compound  system  functional  remark  thermochemical onset at 0 K [eV]
gas-phase dissociative electron attachment e⁻ + EtSH → CH2SH⁻ + CH3  parent molecule: ethanethiol  B2GP-PLYP-D3(BJ)//ωB97X-D3(BJ)  not checked against measurements  2.98
dissociative attachment process e + IrOBr → Br⁻ + IrO in the gas phase  -  ωB97M-V//ωB97X-D3(BJ)  not checked against measurements; unsure, as CCSD(T) disagrees; a ground state's spin is unsure  0.08
dissociative electron attachment to gas-phase IrF₂Cl yielding IrFCl⁻ + F  -  r2SCAN-D4//ωB97X-D3(BJ)  not checked against measurements  0.87
gas-phase ion-pair formation e⁻ + i-C4H10 → iPr⁺ + CH3⁻ + e⁻  parent molecule: isobutane  r2SCAN-D4//ωB97X-D3(BJ)  not checked against measurements  10.83